First-principles data

According to r²SCAN+U, MnPdF6 (Fm-3m) has a ferromagnetic stabilization energy at fixed geometry of 72.6 meV per magnetic atom, a change in ferromagnetic stabilization energy per 1% increase in volume of -2.61 meV per magnetic atom, a volume change on going from antiparallel to parallel spin order of -0.75 % and a moment magnitude with parallel spin alignment relative to that with antiparallel alignment of 1.03.